Computed values

rhombohedral strontium lead phosphide (SrPb$_2$P$_2$) (space group No. 166) by r2SCAN+rVV10 => number of 6s electrons per lead atom in filled states 1.8, centre of gravity of the occupied Pb 6s states with respect to the top of the valence band -8.44 eV, number of 6p electrons per lead atom in filled states 2.0, number of 3p electrons per phosphorus atom in filled states 4.1, centre of gravity of the occupied P 3p states with respect to the top of the valence band -2.74 eV
tetragonal intermetallic TaNi$_9$Ga$_2$ (space group No. 123) by r2SCAN => number of 4p electrons per gallium atom in filled states 2.5, barycentre of the filled part of the Ga 4p band referenced to the Fermi energy -4.33 eV
triclinic C$_{28}$H$_{20}$Cl$_8$N$_4$O$_{10}$ (space group No. 2) by r2SCAN+rVV10 => number of 2p electrons per carbon atom in filled states 2.6, centre of gravity of the occupied C 2p states with respect to the top of the valence band -5.32 eV, number of 1s electrons per hydrogen atom in filled states 0.7, centre of gravity of the occupied H 1s states with respect to the top of the valence band -5.80 eV, number of 2p electrons per oxygen atom in filled states 4.4, centre of gravity of the occupied O 2p states with respect to the top of the valence band -3.90 eV
AgAlSeS (space group Cc) by r2SCAN => number of 4d electrons per silver atom in filled states 9.9, centre of gravity of the occupied Ag 4d states with respect to the top of the valence band -2.80 eV, number of 3p electrons per aluminum atom in filled states 1.6, number of 4p electrons per selenium atom in filled states 4.8, centre of gravity of the occupied Se 4p states with respect to the top of the valence band -2.55 eV, number of 3p electrons per sulfur atom in filled states 4.8
orthorhombic AcHF$_4$ (space group No. 63) by r2SCAN => number of 6d electrons per actinium atom in filled states 0.8, centre of gravity of the occupied Ac 6d states with respect to the top of the valence band -1.68 eV, number of 5f electrons per actinium atom in filled states 0.4, centre of gravity of the occupied Ac 5f states with respect to the top of the valence band -1.19 eV, number of 1s electrons per hydrogen atom in filled states 0.3, centre of gravity of the occupied H 1s states with respect to the top of the valence band -5.09 eV
orthorhombic Na2HoMoO4(PO4) (space group Ibca) by r2SCAN => number of 5d electrons per holmium atom in filled states 1.2, centre of gravity of the occupied Ho 5d states with respect to the top of the valence band -2.92 eV, number of 4d electrons per molybdenum atom in filled states 3.4, centre of gravity of the occupied Mo 4d states with respect to the top of the valence band -3.24 eV, number of 3p electrons per phosphorus atom in filled states 1.0, centre of gravity of the occupied P 3p states with respect to the top of the valence band -4.67 eV
Sr4Zn3In (space group I4/mmm) by r2SCAN => number of 3d electrons per zinc atom in filled states 10, barycentre of the filled part of the Zn 3d band referenced to the Fermi energy -7.17 eV, number of 5s electrons per indium atom in filled states 1.7, barycentre of the filled part of the In 5s band referenced to the Fermi energy -5.09 eV, number of 5p electrons per indium atom in filled states 3.4, barycentre of the filled part of the In 5p band referenced to the Fermi energy -0.96 eV
monoclinic ZrPO$_4$ (space group No. 8) by r2SCAN => number of 4d electrons per zirconium atom in filled states 1.8, centre of gravity of the occupied Zr 4d states with respect to the top of the valence band -4.24 eV, number of 3p electrons per phosphorus atom in filled states 1.4, centre of gravity of the occupied P 3p states with respect to the top of the valence band -4.81 eV, number of 2p electrons per oxygen atom in filled states 5.0, centre of gravity of the occupied O 2p states with respect to the top of the valence band -3.72 eV